With r2SCAN+rVV10, harmonic, we obtain for NaTiF5 (space group P21/m) a lowest optical phonon at Γ (negative if imaginary) by r2SCAN of 20 cm⁻¹, a highest phonon at Γ without the LO shift by r2SCAN of 790 cm⁻¹, a lowest phonon among the waves that double the cell (negative if imaginary) by r2SCAN of -40 cm⁻¹, a most imaginary phonon (negative, or 0 if there is none) by r2SCAN of -40 cm⁻¹ and a top of the phonon spectrum by r2SCAN of 818 cm⁻¹.
With r2SCAN, harmonic, we obtain for LaPtIn$_{4}$ intermetallic (space group No. 63) a lowest optical phonon at Γ (negative if imaginary) by r2SCAN of 43 cm⁻¹, a highest phonon at Γ without the LO shift by r2SCAN of 186 cm⁻¹, a lowest phonon among the waves that double the cell (negative if imaginary) by r2SCAN of 26 cm⁻¹, a most imaginary phonon (negative, or 0 if there is none) by r2SCAN of 0 cm⁻¹, a top of the phonon spectrum by r2SCAN of 187 cm⁻¹ and a mean phonon frequency by r2SCAN of 101 cm⁻¹.
With r2SCAN, harmonic, we obtain for CALYO (space group No. 12) a lowest optical phonon at Γ (negative if imaginary) by r2SCAN of 129 cm⁻¹, a highest phonon at Γ without the LO shift by r2SCAN of 816 cm⁻¹, a lowest phonon among the waves that double the cell (negative if imaginary) by r2SCAN of 4 cm⁻¹, a most imaginary phonon (negative, or 0 if there is none) by r2SCAN of 0 cm⁻¹, a top of the phonon spectrum by r2SCAN of 874 cm⁻¹ and a mean phonon frequency by r2SCAN of 369 cm⁻¹.
Calculations on LiCl·6H$_{2}$O (space group No. 42) with r2SCAN+D3, harmonic yield a lowest optical phonon at Γ (negative if imaginary) by r2SCAN of 56 cm⁻¹, a highest phonon at Γ without the LO shift by r2SCAN of 3581 cm⁻¹, a lowest phonon among the waves that double the cell (negative if imaginary) by r2SCAN of 30 cm⁻¹, a most imaginary phonon (negative, or 0 if there is none) by r2SCAN of 0 cm⁻¹, a top of the phonon spectrum by r2SCAN of 3636 cm⁻¹ and a mean phonon frequency by r2SCAN of 1159 cm⁻¹.